DFT results

| crystal | case | functional | remark | result |
|---|---|---|---|---|
| Pd_2/Si(100)-p(2×2), clean, asymmetric dimers | lowest-energy structure found, unreacted with the surface | rev-vdW-DF2 | the same calculation in r2SCAN+rVV10 missed its lab check; an atom lies within the surface; the intact adatom is only metastable | binding energy per atom against isolated adatoms (positive if bound) 0.04 eV; energy to detach one atom as an isolated adatom 0.08 eV |
| a single W adatom on Cu(100) with Ta in a quarter of its top layer | - | PBEsol | not checked against measurements; a lower site may have been missed; the adatom is metastable, as it's lower once it enters or rearranges the surface; it may sink or react before it hops; the adatom is partly embedded, or the surface buckles under it; probably depends on the cell's size; the added element's arrangement is assumed | hopping diffusion barrier in the easiest direction 0.577 eV |
| amorphous In-Ga mixed oxide with a molar In-to-Ga ratio of 1:2 | Ga atom (bonded to 5 O; 3.94 Å from the defect) at an O vacancy holding one H (charge +1; as H on metal; the missing O was bonded to 1 In and 2 Ga; nearest metals Ga at 1.9 Å, In at 2.2 Å, Ga at 2.3 Å, Ga at 3.1 Å and Ga at 3.7 Å) | HSE06 on r2SCAN geometries | such values missed their lab check; a learned potential made the glass | quadrupole coupling C_Q of ⁷¹Ga 17.3 MHz |
| amorphous indium gallium zinc oxide with an atomic ratio of In:Ga:Zn = 3:1:1 | O atom (bonded to 1 In and 2 Ga; 3.04 Å from the defect) at an O vacancy holding two H (charge 0; as two H on metals; the missing O was bonded to 1 In and 2 Ga; nearest metals Ga at 2.0 Å, Ga at 2.2 Å, In at 2.7 Å, In at 3.4 Å and In at 3.6 Å) | r2SCAN | not checked against measurements; a learned potential made the glass; with the core hole its sign may differ | initial-state O 1s binding-energy shift (relative to its element's mean in the defect-free film) 0.52 eV; initial-state O 1s binding-energy shift (relative to the same atom without the defect) 0.27 eV |